First-principles data

| Compound | Space group | Case | Functional | Remark | Result |
|---|---|---|---|---|---|
| Zn$_3$SSe$_2$ | P3m1 | - | HSE06 | - | calculated lowest direct bandgap 2.462 eV |
| Cu$_2$PbGeCl$_6$ | R$\bar{3}$ | - | EV93 | - | effective mass of electrons 0.58 m_0 |
| As$_4$Se$_3$ | R$\bar{3}$m | -0.75% [1$\bar{1}$00] uniaxial strain | rev-vdW-DF2 | without LO-TO splitting | maximum zone-center phonon frequency (no LO-TO splitting) 262 cm⁻¹ |
| LuCoH$_6$ | R$\bar{3}$m | - | GAM | without LO-TO splitting | maximum zone-center phonon frequency (no LO-TO splitting) 1889 cm⁻¹ |
| ordered Cs$_{0.5}$K$_{0.5}$NaTe | P4mm | - | r²SCAN+D3(BJ) | - | V/N 37.1 Å3/atom |
| WMoCuAl$_9$ | P312 | - | MACE-MPA-0 (machine-learned potential) | - | B$_0$ 145 GPa |
| InBiS3 | Pnma | - | PBEsol | - | average high-frequency dielectric constant 10.48; orientationally averaged refractive index in the long-wavelength limit 3.237 |
| ordered ZnSe$_{0.5}$S$_{0.25}$Te$_{0.25}$ | Pm | - | HSE06 | - | calculated bandgap 1.68 eV |
| Pt$_2$Cu$_3$ | R$\bar{3}$m | (0001)-plane biaxial strain: +2.4%, cell clamped out of plane | vdW-DF-C09 | - | density of states N(E) averaged over approximately E$_F$ ± 0.2 eV 0.396 states/eV per atom; total energy per atom referenced to zero strain 22.95 meV per atom; half-trace of the in-plane stress tensor (compression negative) 10.66 GPa |
| FeAu$_2$Cu | P4/mmm | - | r²SCAN+rVV10 | - | density of states N(E) averaged over approximately E$_F$ ± 0.2 eV 0.502 states/eV per atom; mean Fermi speed 6.217 10⁵ m/s; DOS spin polarization near E$_F$ -45.99 %; maximum local spin moment 3.252 μB |
| B$_4$P$_2$AsSb | Amm2 | - | mBJ | doubtful | effective mass of electrons 0.33 m_0 |
| CdCu4S4Se | R3m | - | PET-MAD-S 1.6 (machine-learned potential) | - | B$_0$ 79 GPa |
| InAlP2 | P3m1 | -1.5% biaxial strain in the (0001) plane | PBEsol | - | V/N 22.3 Å3/atom |
| Ca2AlAsO6 | Fm-3m | on the lattice of Sr2AlAsO6 | r2SCAN | - | average nearest-neighbour interatomic distance 2.017 Å; average Ca-site bond length (12 nearest neighbors) 2.667 Å |
| W$_2$AlSb$_3$ | P$\bar{4}$m2 | - | rSCAN | - | formation energy from the elements 0.35 eV/atom |
| Sr4TiSnO8 | C2/m | - | HSE06 | - | calculated lowest direct bandgap 5.024 eV |